DFT results

At the HSE06 level, Cl on C's site next to interstitial O in 4H-SiC [P63mc] (in its lowest form at each charge) (remark: it may have changed its form; not checked against measurements) shows a change in formation energy at -2% biaxial strain in the (001) plane (charge 0) of 817 meV and a change in formation energy at -1% strain under uniaxial stress along [100] in the most favourable orientation (charge 0) of 102 meV. At the HSE06 level, Ge on Ga's site next to interstitial O in beta-Ga2O3 [C2/m] (in its lowest form at each charge) (remark: it may have changed its form; not checked against measurements) shows a change in formation energy at -2% biaxial strain in the (001) plane (charge -1, Fermi level at the valence band top) of 146 meV. According to HSE06, Ge on Si's site next to a vacancy of Si in β-Si3N4 [P63/m] (in its lowest form at each charge) (remark: the supercell may bias an open shell's anisotropy; it may have changed its form; not checked against measurements) has a change in formation energy at -2% biaxial strain in the (001) plane (charge -1, Fermi level at the valence band top) of -113 meV. At the HSE06 level, the W-vacancy pair (W(Hf)–Vac(Hf)) in monoclinic HfO2 (lowest-energy configuration for each charge state) (remark: the supercell may bias an open shell's anisotropy; it may have changed its form; not checked against measurements) shows a change in formation energy at -2% biaxial strain in the (001) plane (charge -3, Fermi level at the valence band top) of 239 meV. At the HSE06 level, a La vacancy defect (Vac(La)) in rhombohedral LaAlO3 [No. 167] (lowest-energy configuration for each charge state) (remark: rough, as the host's stress is far from linear; the supercell may bias an open shell's anisotropy; it may have changed its form; not checked against measurements) shows a change in formation energy at -2% biaxial strain in the (001) plane (charge -1, Fermi level at the valence band top) of 132 meV. According to HSE06, a Ca-on-Ga substitution (Ca(Ga)) in GaN (lowest-energy configuration for each charge state) (remark: a charge isn't stable at this strain; not checked against measurements) has a change in formation energy at -2% biaxial strain in the (001) plane (charge +1, Fermi level at the valence band top) of 535 meV, a change in formation energy at +2% biaxial strain in the (001) plane (charge +1, Fermi level at the valence band top) of -444 meV and a change in formation energy at -1% strain under uniaxial stress along [100] in the most favourable orientation (charge +1, Fermi level at the valence band top) of 125 meV. At the HSE06 level, an In vacancy defect (Vac(In)) in CuAu-type In0.5Ga0.5As (chemically ordered alloy, most stable configuration at every charge state) (remark: it may have changed its form; not checked against measurements) shows a change in formation energy at -2% biaxial strain in the (001) plane (charge 0) of -668 meV. At the HSE06 level, a La-on-Zr substitution (La(Zr)) in monoclinic ZrO2 [No. 14] (lowest-energy configuration for each charge state) (remark: it may have changed its form; not checked against measurements) shows a change in formation energy at -2% biaxial strain in the (001) plane (charge -1, Fermi level at the valence band top) of 498 meV.